{"formula": "CH3CH2OH adsorbed on Ru(0001) precovered with 5.9 CH3 per nm²", "case": "1.02 nm² cell", "xc": "rev-vdW-DF2", "C–H bond length in the adsorbate [Å]": 1.10, "d(C–C) in the adsorbate [Å]": 1.51, "C–O bond length in the adsorbate [Å]": 1.45, "O–H bond length in the adsorbate [Å]": 0.99}
{"formula": "CH4(ads) on NiAl(100) with Al termination", "xc": "rev-vdW-DF2", "C–H bond length in the adsorbate [Å]": 1.10}
{"formula": "SiH3CH3 adsorbed on Si-terminated NbSi2(10-12) precovered with 5.2 I per nm²", "case": "1.53 nm² cell", "xc": "rev-vdW-DF2", "remark": "the surface itself rearranges; an adsorbed state may be short-lived", "C–H bond length in the adsorbate [Å]": 1.10, "C–Si bond length in the adsorbate [Å]": 1.87, "longest intra-adsorbate Si-H bond length [Å]": 1.50}